First-principles data

DFT-HSE06 run on Cs5V2Se6 (space group P1) finished: calculated VBM–CBM gap = 1.24 eV
DFT-HSE06 run on GeSeS (space group Pmm2) finished: calculated VBM–CBM gap = 0.91 eV
G0W0 with spin-orbit coupling run on PbO2 (space group I4/m) finished: calculated VBM–CBM gap = 1.40 eV [experiment: PbO2 (β, P42/mnm): optical gap = 1.7 eV]
DFT-HSE06 run on TlBaTiNbO6 (space group R3m) finished: calculated VBM–CBM gap = 2.27 eV
DFT-HSE06 run on HfNb2O7 (space group C2/c) finished: calculated VBM–CBM gap = 4.48 eV
DFT-r2SCAN run on Be3Si2O7 (space group R32) finished: calculated VBM–CBM gap = 5.74 eV
DFT-r2SCAN run on PdBr2 (space group P21/c) finished: calculated VBM–CBM gap = 1.20 eV
rev-vdW-DF2 run on Bi(CO3)F (space group Amm2) finished: calculated VBM–CBM gap = 3.91 eV